Calculated properties

Crystal, Symmetry, Case, Functional, Hole deformation potential [eV]
MgGa2SiAs4, I-42m, -, "strained cells' levels (r2SCAN, without spin-orbit coupling)", 1.9
Y4NiRh3BiTe3, R3m, "temperature: 600, bands: hse06, carriers: holes, doping: 19", "strained cells' levels (r2SCAN, without spin-orbit coupling)", 2.6
half-Heusler SnCoV, -, "temperature: 300, bands: hse06, carriers: holes, doping: 19", "strained cells' levels (r2SCAN, without spin-orbit coupling)", 0.9
SnMgAg₂Se₄, "Pc, #7", "temperature: 300, bands: hse06, carriers: holes, doping: 19", "strained cells' levels (r2SCAN, without spin-orbit coupling)", 1.8